{"formula": "Si (silicon)", "case": "platinum–sodium complex (Pt(Si)–Na(i)), charge -1, atom: Na with 9 Si at 2.51 to 2.85 Å and 1 Pt at 2.67 Å, part of the defect", "xc": "PBEsol ΔSCF on r²SCAN geometries", "remark": "such values missed their lab check, which had only other elements; the ground state's spin is unsure; one k-point can split like atoms by about 0.3 eV", "Na 1s BE shift referenced to the Na_i defect with charge +1 [eV]": -0.83}
{"formula": "α-cristobalite SiO2(101) with 4.9 Q3 silanols (single Si-OH) per nm²", "case": "reaction O-V(NMe2)3* + H2O + H2O → O-V(NMe2)2(OH)* + HNMe2 + H2O (co-reactant's ligand exchange; following O-H* + V(NMe2)4 → O-V(NMe2)3* + HNMe2; the grafted V is bonded to one O of the surface), 1.63 nm² supercell", "xc": "r²SCAN+rVV10", "remark": "this method missed its lab check on barriers; the reference surface isn't in its lowest form; the reference surface relaxed to a lower form", "activation energy from the adsorbed state [eV]": 0.19, "transition-state energy relative to the separated reactants [eV]": -0.42, "activation energy of the reverse reaction starting from the adsorbed products [eV]": 0.83, "overall energy barrier including desorption (largest rise from any state to a later one) [eV]": 1.15}
{"formula": "hydroxyl-covered m-HfO2(-111) with terminal OH at 2.3/nm², bridging OH at 2.3/nm² and H2O at 2.3/nm²", "case": "C atom (in C4H12NSi; bonded to 2 H, N and C; C-N 1.48 Å, C-C 1.52 Å) of the adsorbed product of the step O-H* + SiH2(NEt2)2 → O-SiH2(NEt2)* + HNEt2, at a coverage of 0.76/nm²", "xc": "r²SCAN ΔSCF on r²SCAN+rVV10 geometries", "remark": "not checked against measurements; the product may have lower forms", "C 1s binding energy shift relative to the C bonded to 2 H, N and C in SiH2(NEt2)2 vapor [eV]": -0.42, "initial-state part of the C 1s shift (relative to C bonded to 2 H, N and C in gaseous SiH2(NEt2)2) [eV]": 0.62, "final-state (screening) part of the C 1s shift (relative to C bonded to 2 H, N and C in gaseous SiH2(NEt2)2) [eV]": -1.04}
{"formula": "cubic yttrium oxide", "sg": "Ia-3", "case": "silicon–vacancy complex (Si(Y)–V(O)), charge +2, spin 1/2, on the Y site with 6 O at a mean 2.28 Å, about C1 symmetry, nucleus: Si with 4 O at 1.68 to 1.69 Å, part of the defect, 3.74 Å from the atom with the most spin", "xc": "HSE06", "remark": "the isotropic part lacks core polarization", "weakest principal silicon-29 hyperfine coupling [MHz]": 2.51, "²⁹Si principal hyperfine coupling constant (intermediate in magnitude) [MHz]": 3.40, "largest-magnitude principal component of A(²⁹Si) [MHz]": 3.45}
{"formula": "HfZrO4 (HZO)", "sg": "Pc", "case": "aluminum–tungsten complex (Al(Zr)–W(Hf)), polar orthorhombic phase, Hf and Zr in alternate (001) planes, charge +2, spin 1/2, about C1 symmetry, nucleus: Zr with 7 O at 2.05 to 2.53 Å, 2.53 Å from the atom with the most spin", "xc": "DD-PBE0 on HSE06 geometries", "quadrupolar coupling constant of ⁹¹Zr [MHz]": -38.4, "spin-up minus spin-down electron count in the atom's Voronoi cell [electrons]": -0.004}
{"formula": "β-Mo2N, clean (001) surface", "case": "ordered monolayer of the carboxylic acid C13H26O2 (R-COOH → RCOO* + ½ H2, R = dodecyl), 3.69 × 10¹⁴ molecules/cm², 2 per cell", "xc": "r²SCAN+rVV10 on rev-vdW-DF2 geometries", "remark": "not checked against measurements; r2SCAN+rVV10's magnetism here may be an artefact; the uncoated surface has a lower, rebuilt form", "ΔE_rxn per molecule (vs uncoated surface + gas, negative if favourable) [eV]": -3.43}
{"formula": "rutile magnesium fluoride", "sg": "P4_2/mnm", "case": "rhodium-for-magnesium substitution (Rh(Mg))", "xc": "HSE06", "remark": "a further charge may be stable", "lowest charge state that is stable [e]": -1}
{"formula": "GaSb (gallium antimonide)", "case": "silicon–vacancy complex (Si(Sb)–V(Sb)), charge 0, C1 symmetry, local vibrational mode: the 2nd highest of 3", "xc": "PBEsol at r²SCAN's lattice", "harmonic vibrational frequency (64-site supercell, single k-point) [cm⁻¹]": 355}
{"formula": "surface reaction SiH3F* → SiH3* + F* over ZrSi2(021), Si-terminated, axes c < a < b", "xc": "r²SCAN+rVV10//rev-vdW-DF2", "remark": "the same calculation in rev-vdW-DF2 missed its lab check; DFT didn't follow the whole path", "forward activation barrier from the adsorbed reactant [eV]": 0.48, "transition-state energy referenced to the vapour-phase reactant [eV]": -0.02}
{"formula": "hydroxylated w-ZnO(0001) with a bridging OH coverage of 5.6 nm⁻²", "case": "surface O atom (bonded to H and Zn; accepting an H bond from O; 0.7 Å above the adsorbate-free surface's top heavy atom) beside intact adsorbed H2S, at a coverage of 0.92/nm²", "xc": "r²SCAN on r²SCAN+rVV10 geometries", "remark": "the slab has an unscreened polarization field; at best metastable, as a reacted form is lower; a bond of the surface opens", "ground-state q_Bader(O) [e]": -1.26, "O Bader charge (core-hole state, incl. hole charge) [e]": -0.80}
{"formula": "an O vacancy in amorphous In-Sn oxide (In:Sn = 9:1)", "case": "mean over 5 sites with 3 In + 1 Sn around the O site", "xc": "HSE06", "remark": "a learned potential made the glass; probably too shallow; leaves out levels buried in the valence band; some of its traps are shallow in r2SCAN, and may ionise in a larger cell", "filled KS defect level referenced to the conduction-band minimum, charge 0 [eV]": -0.90}
{"formula": "gas-phase reaction MoCp2 + Si(OH)(NH2)3 → MoH(OSi(NH2)3)Cp2", "case": "second reactant: a molecular model of a silanol on nitride; surface modeled: silicon nitride", "xc": "PBE0-D3(BJ)//ωB97X-D3(BJ)", "remark": "not checked against measurements", "enthalpy of activation at 298 K (triplet pathway, from separated reactants) [kJ/mol]": 109.2}